DFT results

crystal	symmetry	system	method	remark	result
TiSi	Pnma	Re on Ti's site, rich limits set by the pure elements or spontaneous vacancies, ignoring other compounds	DFT-r2SCAN	not checked against measurements	solution energy (Ti-rich, Re from bulk Re) 1.80 eV; solution energy (Si-rich, Re from bulk Re) 0.19 eV
molybdenum mononitride (MoN)	No. 62	Pt replacing Mo, rich limits set by the pure elements or spontaneous vacancies, ignoring other compounds	PBEsol on r2SCAN geometries	not checked against measurements; the perfect host can distort, which makes this less sure	solution energy (Mo-rich, Pt from bulk Pt) 3.93 eV; solution energy (N-rich, Pt from bulk Pt) 2.86 eV
Al3Sc	Pm-3m	Sb on Al's site	optB86b-vdW on r2SCAN geometries	not checked against measurements	solution energy (against bulk Sb and bulk Al) 0.86 eV
Al₃Ni₂	No. 164	C interstitial defect, most stable site, C taken from diamond	r2SCAN+rVV10 on rescaled r2SCAN geometries	not checked against measurements	solution energy (without zero-point energy) 2.92 eV
amorphous Y2Si2O7	-	one Ar atom, at one cell's lowest site, centred 2.56 Å from the nearest atom of the undisturbed glass, closest contact Ar to O 2.74 Å	r2SCAN on r2SCAN+rVV10 geometries	not checked against measurements; a learned potential made the glass	solution energy (from the free gas, negative if bound) 0.58 eV
interstitial metal impurity, Y, in hydrogenated amorphous Si with 10 at.% H	-	charge +2, Fermi level at mid-gap, mean over cells' lowest sites	DD-PBE0 on r2SCAN geometries	not checked against measurements; a learned potential made the glass; charge or spin leaves the guest in some cells; the glass settled further in some cells	solution energy (against a free Y atom) -4.87 eV
IrSi	Pnma	interstitial W	DFT-r2SCAN	not checked against measurements	solution energy (against bulk W) 3.57 eV
hafnium(IV) carbide (HfC)	No. 225	Ru replacing Hf	DFT-r2SCAN	not checked against measurements	solution energy (against bulk Ru and bulk Hf) 4.35 eV